DFT results

| crystal | case | method | remark | adsorption energy E_ads (negative = exothermic) [eV] |
|---|---|---|---|---|
| W(NtBu)2(NMe2)2 adsorbed on amorphous SiO2 with 4.1 OH per nm² | coverage 0.34 per nm², intact | HSE06-D3//r2SCAN+rVV10 | the same calculation in r2SCAN+rVV10 missed its lab check; one small patch, and a learned potential made the glass; the surface is metastable, as it has a lower form | -1.35 |